{"formula": "RhCu₄Zn₅", "sg": "P4/mmm", "case": "(1 1 0) facet, 6.3 Å slab", "xc": "hybrid DFT (HSE06)", "N(E) within ~0.2 eV of E_F [states/eV per atom]": 0.287}
{"formula": "BaBF₅", "sg": "Pmn2₁", "xc": "PET-MAD-S 1.6 (machine-learned potential)", "frequency of the lowest Γ-point optical mode (negative values denote imaginary frequencies) [cm⁻¹]": 30.60}
{"formula": "ordered Mg₀.₂Zn₀.₈Se₀.₈Te₀.₂", "sg": "Imm2", "case": "(0 1 0) facet, 8.2 Å slab", "xc": "r²SCAN+D3(BJ)-ATM", "remark": "doubtful: it includes the strain energy of another functional's geometry", "surface energy per unit area [J m-2]": 0.50}
{"formula": "HfTiN₂Se", "sg": "C2/m", "xc": "DFT (r2SCAN)", "mean atomic volume [Å^3/atom]": 14.0}